Calculated properties

compound; symmetry; case; method; remark; result
NbAl3(110) slab; #139; outer planes as cut: AlNb/Al2/AlNb/Al2 at depths of 0.0/1.4/2.7/4.1 Å, axes: 3.8 × 3.8 × 8.6 Å; optB88-vdW//rev-vdW-DF2; not checked against measurements; surface energy (at mid-range chemical potentials) 2.56 J/m^2
pristine W(110); -; "(cyclopentadienyl)tris(dimethylamido)hafnium adsorbed on a full inhibitor layer of trichloro(propyl)silane (bound by Si(nPr)Cl3 → SiC3H7* + 3 Cl*; 1.3 per nm²), less one molecule per cell,, 1.48 nm² supercell"; transition-state theory on rev-vdW-DF2//r2SCAN+rVV10; "not checked against measurements; the inhibitors move aside, over an unknown barrier; with estimated vibrations"; "Arrhenius activation energy Ea,des for desorption of the intact molecule, T = 250 °C 2.80 eV; log10 of the rate constant for non-dissociative desorption in s⁻¹ at 150 °C -9.4; log10 of the rate constant for non-dissociative desorption in s⁻¹ at 250 °C -3.0; log10 of the rate constant for non-dissociative desorption in s⁻¹ at 350 °C 1.3"
HCl* on the Mo/N-terminated β-Mo2N(001) surface; -; -; r2SCAN+rVV10//rev-vdW-DF2; "the same calculation in rev-vdW-DF2 missed its lab check; some starts fell apart, so it may be short-lived"; adsorbate binding energy (negative = attractive) -0.52 eV
sinoite (Si2N2O); -; N-site vacancy (V_{N}), spin magnetic moments of 0 and 1 μB in charge states +3 and +2, respectively; r2SCAN; "the same atoms are lower as another defect; one charge is never the lowest (negative U); one vibration describes it poorly; from an extrapolated curve; such values missed their lab check"; electron–phonon coupling strength (Huang–Rhys factor) in charge state +3, from the geometry of charge state +2 39
gaseous Zr(OMe)4(PMe3); -; -; PBE0-D3(BJ); -; "shortest Zr-O bond in the coordination sphere of the central atom 1.935 Å; longest Zr-O bond length, centre to ligand 1.981 Å; coordination bond length Zr-P, central atom to ligand 2.889 Å; q(Zr) of the central atom, IAO 1.53 e; Bader partial charge on the Zr centre 2.63 e"
gas-phase ion-pair formation e⁻ + AlMe2(OSiH3) → AlMe(OSiH3)⁺ + CH3⁻ + e⁻; -; -; PBE0-D3(BJ)//ωB97X-D3(BJ); not checked against measurements; thermochemical threshold Eth(0 K) 10.08 eV
6-atom Mo cluster on hydroxylated monoclinic HfO2(-111), with 2.3 terminal OH and 2.3 bridging OH per nm²; -; -; r2SCAN+rVV10; "this method missed its lab check; reactions weren't searched for, so a lower one may exist"; energy of the surface-bond-breaking configuration relative to the lowest-energy intact configuration -1.05 eV
ZnO; -; Cu-vacancy pair (Cu_{Zn}–V_{Zn}), charge 0, spin 3/2, about C1 symmetry, nucleus: Cu with 4 O at 1.82 to 1.94 Å, part of the defect and with the most spin; PBEsol on HSE06 geometries; "another electronic state than HSE06's; sensitive to the k-mesh"; site spin magnetisation (Voronoi-cell integration) 0.795 electrons
AlMe2(OiPr) adsorbed on Ge(100)-(2×1), with one H on each dimer atom; -; coverage 0.78 per nm², intact; HSE06-D3//r2SCAN+rVV10; "not checked against measurements; counts from the monomer, though the vapour can be largely dimers; at best metastable, as a reacted form is lower in r2SCAN+rVV10"; electronic adsorption energy ΔE_ads, exothermic negative -0.76 eV
[IrCl(OH)(H2O)4]+ in water; -; octahedral coordination, spin singlet; ωB97M-V/SMD//B3LYP-D4 with no outer waters; -; "Wiberg bond index (WBI) between Ir and Cl 0.57; Wiberg index for the iridium–hydroxide bond 0.58; lowest Ir–O(H2O) WBI 0.28; WBI_max(Ir–OH₂) 0.38"
amorphous form of InGaZnO4; -; "O atom (bonded to 1 In, 1 Ga and 2 Zn; 3.35 Å from the defect) at interstitial H (charge -1; as H on metal; nearest metals Zn at 1.7 Å, Ga at 1.8 Å, Zn at 2.7 Å, Ga at 2.9 Å and Zn at 3.0 Å)"; HSE06 on r2SCAN geometries; "such values missed their lab check; a learned potential made the glass; usually not the lowest form at this charge"; C_Q(¹⁷O) 1.32 MHz
the gas-phase addition Nb((CH3)3CN)(N(CH3)2)3 + SiH4 → NbH(SiH3NC(CH3)3)(N(CH3)2)3; -; -; ωB97X-D3(BJ); -; "Hirshfeld charge of the niobium atom in the product 0.76 e; Hirshfeld charge of the silicon atom in the product 0.29 e"